Calculated properties

α-quartz SiO2 (P3221), Au on Si's site, charge -1
functional: DFT-r2SCAN
remark: such values missed their lab check; the frozen core may make Si's shifts 10 to 20% too large
initial-state shift in Si 2p core-electron binding energy (ΔCEBE) from its perfect-crystal value, for a single atom 2.1 Å from the defect center: -1.21 eV
initial-state shift in Si 2p core-electron binding energy (ΔCEBE) from its perfect-crystal value, for a single atom 3.2 Å from the defect center: -1.26 eV
initial-state shift in Si 2p core-electron binding energy (ΔCEBE) from its perfect-crystal value, for a single atom 3.7 Å from the defect center: -1.28 eV
initial-state shift in Si 2p core-electron binding energy (ΔCEBE) from its perfect-crystal value, for a single atom 3.8 Å from the defect center: -0.86 eV
initial-state shift in Si 2p core-electron binding energy (ΔCEBE) from its perfect-crystal value, for a single atom 4.3 Å from the defect center: -1.25 eV

diamond cubic silicon, chlorine interstitial neighboring carbon on a lattice site, net charge +1 e
functional: DFT-r2SCAN
remark: such values missed their lab check; one k-point can split like atoms by about 0.3 eV; the frozen core may make Si's shifts 10 to 20% too large
initial-state shift in Si 2p core-electron binding energy (ΔCEBE) from its perfect-crystal value, for a single atom 1.2 Å from the defect center: 1.63 eV
initial-state shift in Si 2p core-electron binding energy (ΔCEBE) from its perfect-crystal value, for a single atom 2.4 Å from the defect center: 1.02 eV
initial-state shift in Si 2p core-electron binding energy (ΔCEBE) from its perfect-crystal value, for a single atom 2.9 Å from the defect center: 0.98 eV
initial-state shift in Si 2p core-electron binding energy (ΔCEBE) from its perfect-crystal value, for a single atom 3.0 Å from the defect center: 0.45 eV
Si 2p BE shift vs. the defect-free crystal in the initial-state approximation (single atom 3.3 Å from the defect centre, 3rd highest in value of 3 environments at this distance): 0.43 eV
silicon 2p initial-state chemical shift in binding energy, referenced to the perfect lattice, for the atom with the 2nd highest value among 3 distinct kinds lying 3.3 Å from the centre of the defect: 0.88 eV

4H-SiC (P63mc), vacancy of C, 4H polytype, charge -2, on the C site with 4 Si at 1.89 Å
functional: DFT-r2SCAN
remark: such values missed their lab check; the frozen core may make Si's shifts 10 to 20% too large
initial-state shift in Si 2p core-electron binding energy (ΔCEBE) from its perfect-crystal value, for a single atom 1.2 Å from the defect center: -0.93 eV
initial-state shift in Si 2p core-electron binding energy (ΔCEBE) from its perfect-crystal value, for a single atom 1.8 Å from the defect center: -1.33 eV
initial-state chemical shift of the Si 2p binding energy with respect to the defect-free host, averaged over 2 atoms located 1.9 Å from the center of the defect: -1.37 eV
initial-state shift in Si 2p core-electron binding energy (ΔCEBE) from its perfect-crystal value, for a single atom 3.2 Å from the defect center: -0.92 eV

beta-Si3N4 (P63/m), O on N's site next to interstitial O, charge -1, on the N site with 3 Si at 1.73 Å
functional: DFT-r2SCAN
remark: such values missed their lab check; the frozen core may make Si's shifts 10 to 20% too large
initial-state shift in Si 2p core-electron binding energy (ΔCEBE) from its perfect-crystal value, for a single atom 0.7 Å from the defect center: -0.92 eV
initial-state shift in Si 2p core-electron binding energy (ΔCEBE) from its perfect-crystal value, for a single atom 2.9 Å from the defect center: -0.54 eV
initial-state chemical shift of the Si 2p binding energy with respect to the defect-free host, averaged over 2 atoms located 3.5 Å from the center of the defect: -0.15 eV
initial-state shift in Si 2p core-electron binding energy (ΔCEBE) from its perfect-crystal value, for a single atom 3.8 Å from the defect center: -0.25 eV